First-principles data

compound	space group	case	observed	functional	remark	result
tetragonal Bi2ZnO6	P4_2/mnm	-	-	PBE	-	mean atomic volume 13 Å3/atom
tetragonal bismuth ferrite	-	at 1 GPa	-	rev-vdW-DF2	-	ΔV/V0 -1.149 %
rhombohedral AlGaPSb	R3m	+3% biaxial strain in the (10-10) plane	-	PBEsol	-	theoretical bandgap energy 0.0 eV
NiV2S4	C2/m	+2.25% shear strain between [100] and [010]	-	PBE	-	DOS within ~0.2 eV of EF 0.784 states/eV per atom; strain energy per atom 0.965 meV atom⁻¹; τ 0.929 GPa
rhombohedral Zn3Cd2S3Te2	R3m	-0.5% biaxial strain in the (11-20) plane	-	CHGNet 0.3.0+D3(BJ) (machine-learned potential)	-	mean atomic volume 25 Å3/atom
monoclinic Zn2CdCuO4	Pm	-	-	PBEsol	-	formation energy per atom -1.1 eV per atom
HfO2	P42/nmc	-	HfO2 (phase not stated): band gap 5.65 eV (300 K)	LDA	-	theoretical bandgap energy 4.4 eV
rhombohedral PbSi6C7	R3m	-0.5% biaxial strain in the (0001) plane	-	PBEsol	-	strain along the (0001) plane normal 0.127 %
karrooite (magnesium dititanate)	Cmcm	+1% biaxial strain in the (100) plane	-	r2SCAN	-	maximum first-shell bond length around oxygen 2.220 Å; strain along the (100) plane normal -0.802 %
rhombohedral antimony	-	-0.5% biaxial strain in the (0001) plane	-	PBEsol	-	softest optical mode frequency at q = 0 (negative if unstable) 95.98 1/cm
Au2ZnSnS4	I-42m	on the lattice of Au2ZnSnSe4	-	rev-vdW-DF2	-	theoretical bandgap energy 0.0 eV
hexagonal AlBNAs	P-6m2	-	-	PET-MAD-S 1.6+D3(BJ) (machine-learned potential)	-	softest optical mode frequency at q = 0 (negative if unstable) 35.96 1/cm
trigonal Al3AsSb2	P3m1	-	-	PET-MAD-S 1.6+D3(BJ) (machine-learned potential)	-	softest optical mode frequency at q = 0 (negative if unstable) 47.33 1/cm
monoclinic CrNaTeS4	P2/m	-4.5% uniaxial strain along [010]	-	PBE	-	net magnetization 0.4 Bohr magnetons per atom
rhombohedral PbSn4Ge5	R3m	-	-	PBEsol	-	mean atomic volume 29 Å3/atom
rhombohedral GeSb2S4	R3m	at 3 GPa	-	HSE06	doubtful: the step to a band edge, which was taken from another method's bands, may not hold here	theoretical bandgap energy 0.2 eV